[r2SCAN+rVV10] monolayer AgLaP2Se6 with a CuInP2S6-type structure, uniform polarization reversal at fixed lattice, starting with the dipole pointing down, s is the path length over all atoms (remark: not checked against measurements): energy relative to the start at s = 0.25 Å = 12.7 meV per 10-atom cell, energy relative to the start at s = 0.51 Å = 41.2 meV per 10-atom cell, energy relative to the start at s = 0.76 Å = 74.9 meV per 10-atom cell, energy relative to the start at s = 0.99 Å = 99.8 meV per 10-atom cell, energy relative to the start at s = 1.26 Å = 110.2 meV per 10-atom cell